Crystal & Space group & Method & N(E) within ~0.2 eV of EF [states/eV per atom] & Mean carrier speed at the Fermi energy [10⁵ m/s] \\
\hline
W & Im3̄m & hybrid DFT (HSE06) & 0.284 & 10.27 \\